Computed values

PBEsol predicts that CaPbTe2 (P4/mmm) has a computed smallest direct gap of 0.953 eV.
PBEsol predicts that Hf2ZrN (C2) has a volume of 17.2 Å³ per atom.
WC predicts that intermetallic NiPt2Zn (No. 123) (same cell size and shape as NiCu2Zn) has a net magnetic moment of 0.00 μB per atom.
HISS predicts that Co2PtNiAlSi (No. 24) has a density of states within about 0.4 eV of the Fermi level of 0.446 states/eV per atom and an energy of mixing from Co2PtNiSi2 and Co2PtNiAl2 in the P-4m2 structure of 212.5 meV/atom.
BEEF-vdW gives NaRbZnS2 (P3m1) (remark: doubtful: the cell is unstable against strain in DFT) an elastic constant C11 of 39.20 GPa, an elastic constant C12 of 29.94 GPa, an elastic constant C13 of 13.41 GPa, an elastic constant C33 of 62.00 GPa and an elastic constant C44 of -11.34 GPa.
r²SCAN predicts that YLiSSe (No. 35) has a mean electron effective mass of 0.52 electron masses.
PBEsol predicts that Au2In2TeSe3 (No. 5) (remark: without LO-TO splitting) has a highest zone-center phonon frequency of 218 cm⁻¹.
PBEsol predicts that magnesium indium telluride (MgIn2Te4) (No. 121) (remark: doubtful) has a static dielectric constant of 12.6.
PBEsol predicts that Sr2MgBN3 (No. 123) has a hole mass (harmonic mean over directions) of 0.892 m_e, a shear modulus (Hill average) of 24.43 GPa, a Young's modulus (Hill average) of 66.45 GPa, an elastic constant C11 of 163.1 GPa and an elastic constant C12 of 28.81 GPa.
PBEsol predicts that zirconium vanadium phosphide (ZrVP) (No. 189) (same cell size and shape as ZrMoP) has a mean distance to the nearest neighbour of 2.560 Å and a mean distance from the V site to its 12 nearest neighbours of 2.816 Å.
PET-OMat-S (machine-learned potential) gives Sn3As2S6 (No. 147) an elastic constant C44 of 22.89 GPa, a Poisson's ratio (Hill average) of 0.310, a longitudinal speed of sound in a polycrystal of 3.632 km/s, a transverse speed of sound in a polycrystal of 1.905 km/s and an elastic Debye temperature of 214.0 K.
HSE06+D3(BJ) predicts that zinc thallium fluoride (ZnTlF6) (No. 2) has a volume of 14.6 Å³ per atom.